DFT results

formula  space group  method  result
MgSnGeO5  C2/c  r²SCAN  mean Bader effective charge QB of Mg 1.79 e; mean Bader effective charge QB of Sn 2.62 e; mean Bader effective charge QB of Ge 2.46 e; mean Bader effective charge QB of O -1.37 e
tetragonal Pt15Pd4Ru  P4/mmm  r²SCAN  mean Bader effective charge QB of Ru 0.61 e; mean Bader effective charge QB of Pd 0.18 e; mean Bader effective charge QB of Pt -0.09 e
hexagonal InAgLa  P-62m  r²SCAN  mean Bader effective charge QB of La 1.40 e; mean Bader effective charge QB of Ag -1.01 e; mean Bader effective charge QB of In -0.39 e
trigonal CaKSbI6  P312  r²SCAN+rVV10  mean Bader effective charge QB of K 0.84 e; mean Bader effective charge QB of Ca 1.52 e; mean Bader effective charge QB of Sb 1.10 e; mean Bader effective charge QB of I -0.58 e
Zn2NiMn3O8  C2/m  r²SCAN+U  mean Bader effective charge QB of Zn 1.35 e; mean Bader effective charge QB of Ni 1.31 e; mean Bader effective charge QB of Mn 1.89 e; mean Bader effective charge QB of O -1.21 e
phenakite-type Be2GeO4  -  r²SCAN  mean Bader effective charge QB of Be 1.77 e; mean Bader effective charge QB of Ge 2.50 e; mean Bader effective charge QB of O -1.51 e
Ca4ZnIn3  P4/mmm  r²SCAN  mean Bader effective charge QB of Ca 1.30 e; mean Bader effective charge QB of Zn -1.28 e; mean Bader effective charge QB of In -1.31 e
rhombohedral Ba4S3  R-3m  r²SCAN+rVV10  mean Bader effective charge QB of Ba 1.25 e; mean Bader effective charge QB of S -1.50 e
orthorhombic Ga2AuAg5  Immm  r²SCAN  mean Bader effective charge QB of Ag -0.04 e; mean Bader effective charge QB of Au -0.41 e; mean Bader effective charge QB of Ga 0.31 e
monoclinic V2CrLiO7  C2  r²SCAN+U  mean Bader effective charge QB of Li 0.92 e; mean Bader effective charge QB of Cr 1.97 e; mean Bader effective charge QB of V 2.31 e; mean Bader effective charge QB of O -1.07 e
orthorhombic Mo3W2Si3  Ibam  r²SCAN  mean Bader effective charge QB of W 0.29 e; mean Bader effective charge QB of Mo 0.34 e; mean Bader effective charge QB of Si -0.53 e
orthorhombic AlRh5  Cmmm  r²SCAN  mean Bader effective charge QB of Rh -0.41 e; mean Bader effective charge QB of Al 2.05 e
tetragonal Pt14PdMo  P4/mmm  r²SCAN  mean Bader effective charge QB of Mo 1.33 e; mean Bader effective charge QB of Pd 0.18 e; mean Bader effective charge QB of Pt -0.11 e
hexagonal Pt3PdSrB  P6/mmm  r²SCAN  mean Bader effective charge QB of Sr 1.44 e; mean Bader effective charge QB of Pd -0.23 e; mean Bader effective charge QB of Pt -0.52 e; mean Bader effective charge QB of B 0.35 e
orthorhombic HgPb2F6  Immm  r²SCAN  mean Bader effective charge QB of Pb 1.63 e; mean Bader effective charge QB of Hg 1.36 e; mean Bader effective charge QB of F -0.77 e
CsTl3Cl6  P21/c  r²SCAN+rVV10  mean Bader effective charge QB of Cs 0.87 e; mean Bader effective charge QB of Tl 0.97 e; mean Bader effective charge QB of Cl -0.63 e
monoclinic Al5Ca2  C2/m  r²SCAN  mean Bader effective charge QB of Ca 1.30 e; mean Bader effective charge QB of Al -0.52 e
Ni8Pt3Ga  Cm  r²SCAN  mean Bader effective charge QB of Ni 0.14 e; mean Bader effective charge QB of Pt -0.58 e; mean Bader effective charge QB of Ga 0.58 e
hexagonal barium monoferrite  P6_322  r²SCAN+U  mean Bader effective charge QB of Ba 1.66 e; mean Bader effective charge QB of Fe 1.76 e; mean Bader effective charge QB of O -1.29 e
RbYS2  R-3m  r²SCAN+rVV10  mean Bader effective charge QB of Rb 0.80 e; mean Bader effective charge QB of Y 2.04 e; mean Bader effective charge QB of S -1.42 e
tetragonal Al8Pd4Ca  I4/mmm  r²SCAN  mean Bader effective charge QB of Ca 1.34 e; mean Bader effective charge QB of Pd -2.36 e; mean Bader effective charge QB of Al 1.01 e
triclinic lithium nickel fluorosulfate  P-1  r²SCAN+U  mean Bader effective charge QB of Li 0.92 e; mean Bader effective charge QB of Ni 1.48 e; mean Bader effective charge QB of S 4.09 e; mean Bader effective charge QB of O -1.43 e; mean Bader effective charge QB of F -0.79 e
triclinic C15H8O4  P-1  r²SCAN+rVV10  mean Bader effective charge QB of C 0.22 e; mean Bader effective charge QB of H 0.17 e; mean Bader effective charge QB of O -1.18 e
orthorhombic CuPtPd2  Cmcm  r²SCAN  mean Bader effective charge QB of Pd -0.04 e; mean Bader effective charge QB of Pt -0.23 e; mean Bader effective charge QB of Cu 0.31 e
triclinic ordered TiGe0.25Si1.75  P-1  r²SCAN  mean Bader effective charge QB of Ti 1.26 e; mean Bader effective charge QB of Ge -0.85 e; mean Bader effective charge QB of Si -0.60 e
BaCuPdF6  C2  r²SCAN+U  mean Bader effective charge QB of Ba 1.77 e; mean Bader effective charge QB of Cu 1.44 e; mean Bader effective charge QB of Pd 1.30 e; mean Bader effective charge QB of F -0.75 e
orthorhombic distrontium germanide  Pnma  r²SCAN  mean Bader effective charge QB of Sr 1.26 e; mean Bader effective charge QB of Ge -2.52 e
tetragonal Co9MoTa2  P4/mmm  r²SCAN  mean Bader effective charge QB of Ta 1.27 e; mean Bader effective charge QB of Mo 0.72 e; mean Bader effective charge QB of Co -0.36 e
triclinic Mn2BaAsN2  P-1  r²SCAN  mean Bader effective charge QB of Ba 1.52 e; mean Bader effective charge QB of Mn 1.01 e; mean Bader effective charge QB of As -0.97 e; mean Bader effective charge QB of N -1.29 e
triclinic C6H12O12·2H2O  P-1  r²SCAN+rVV10  mean Bader effective charge QB of C 1.10 e; mean Bader effective charge QB of H 0.64 e; mean Bader effective charge QB of O -1.20 e
tetragonal IrNi3Sc2Ge4  P-4m2  r²SCAN  mean Bader effective charge QB of Sc 1.63 e; mean Bader effective charge QB of Ni -0.51 e; mean Bader effective charge QB of Ir -1.11 e; mean Bader effective charge QB of Ge -0.16 e
triclinic C19H21NO3  P1  r²SCAN+rVV10  mean Bader effective charge QB of C 0.18 e; mean Bader effective charge QB of H 0.07 e; mean Bader effective charge QB of O -1.20 e; mean Bader effective charge QB of N -1.32 e